Within r²SCAN, La$_{2}$Lu$_{4}$IrTe$_{2}$ in Amm2, #38 (remark: doubtful: the cell and its end members may not have kept one structure) is found to have an energy of mixing from La6IrTe2 and Lu6IrTe2 in the P-62m structure of 132.8 meV/atom.